Simulation summary

crystal, system, theory, remark, result
zinc-blende gallium arsenide, "(Mg_Ga + Hᵢ) complex, global-minimum configuration found for each charge state", HSE, the pair may not be bound; it may have changed its form, "charge transition level ε(0/-2) relative to the VBM at -2% biaxial strain in the (001) plane, most favorable defect orientation 1.209 eV"
zinc-blende ZnS, "(Ag_Zn + v_Zn) complex, global-minimum configuration found for each charge state", HSE, it may have changed its form; not checked against measurements, "charge transition level ε(-1/-2) relative to the VBM at -2% biaxial strain in the (001) plane, most favorable defect orientation 1.572 eV"